Crystal	Space group	Case	Theory	Remark	Result
S6Se2Sn3Ti	P3m1	neutral Va_S (site 4 of 6), 36 atoms per supercell	DFT (LDA)	doubtful: the moment doesn't fit the electron count, so bands are partly filled on this k-mesh	total magnetic moment per cell 1.831 μB; maximum local spin moment 0.650 μB
L12 AgCu3(111) surface	Pm-3m	4.3 Å thick	DFT-HSE06	doubtful: it includes the strain energy of another functional's geometry	specific surface energy 1.1 J m⁻²